AgGaSe2O8 (space group C2/m); WC; calculated widest gap near the Fermi level 1.298 eV; calculated gap between filled and empty levels 1.298 eV
BaAgF6 (space group C2/m), (010) face, 11.5 Å thin film; GGA-PBEsol; surface energy 0.2 J/m2
YbCoIn5 (space group P4/mmm), neutral interstitial Co (Co_i), 28 atoms per supercell; r²SCAN; largest shift of a host atom 0.064 Å
CaHSBr (space group P63mc), (11-20) face, 10.8 Å thin film; r²SCAN; ionization energy 6.3 eV
Zr5ScNbRh5 (space group P1), two dopants in close proximity; r2SCAN+SOC (remark: doubtful: it includes the strain energy of another functional's geometry); interaction energy of the pair (negative for attraction) -0.119 eV
TaV2Ge6 (space group C222), (001) face, 13.2 Å thin film; r²SCAN; mean distance to the nearest neighbour 2.578 Å; distance between the film's outermost nuclei 11.48 Å; shortest distance between two atoms 2.517 Å
NbIr (space group P21/m), (001) face, 9.8 Å thin film; SevenNet-l3i5 (machine-learned potential) (remark: doubtful); surface energy 1.9 J/m2
Ti6CrMnIr4 (space group Amm2); HSE; calculated band gap 0.0 eV
Sc2Zr3N4 (space group P-3m1), (10-10) face, 11.1 Å thin film; GGA-PBEsol; surface energy 2.7 J/m2
AgAl (space group R-3m), Cd-for-Al substitution (Cd_Al) (next to 3 Ag and 9 Al), site fraction 1/16; HSE; density of states within about 0.4 eV of the Fermi level 0.250 states/eV per atom
double perovskite Ba2CdWO6 (space group Fm-3m), neutral Ba vacancy (V_Ba), 30 atoms per supercell; r²SCAN; mean outward shift of the defect site's first shell of neighbours 0.082 Å; largest shift of a host atom 0.134 Å
L10 NiPt (space group P4/mmm), W-for-Ni substitution (W_Ni), site fraction 1/16; PBEsol+DMFT; largest lasting moment of a d shell in the paramagnet 0.392 μB; largest instantaneous moment of a d shell 1.067 μB